Compound & Case & Functional & Remark & Isotropic component of the ¹⁷⁷Hf hyperfine tensor [MHz] & Dipolar ¹⁷⁷Hf hyperfine coupling constant T (A∥ = a$_{iso}$ + 2T) [MHz] \\
\hline
baddeleyite-type hafnium(IV) oxide & pair made of fluorine substituting for oxygen and nitrogen substituting for oxygen, charge -1, spin 1/2, on the O site with 4 Hf at a mean 2.20 Å and the O site with 3 Hf at a mean 2.08 Å, about C1 symmetry, nucleus: Hf with 7 O at 2.05 to 2.26 Å, 5.65 Å from the atom with the most spin & PBEsol on HSE06 geometries & hardly checked against measurements for such a metal; the orbital term is left out, and may be large; the isotropic part lacks core polarization & 18.5 & -0.57 \\